Simulation summary

ωB97X-D3(BJ) run on gas-phase protolysis TaH3Cp2 + N2H4 → TaH3(NH2NH)Cp + CpH finished: Ta–N internuclear separation for the new bond in the first-listed product = 1.99 Å, Ta–N Mayer bond order in the first product (new bond) = 1.47, Hirshfeld partial charge on the Ta atom of the first product = 0.32 e, new H–C bond length in the second product = 1.11 Å, Mayer bond order (MBO) of the newly formed H–C bond in the second product = 0.92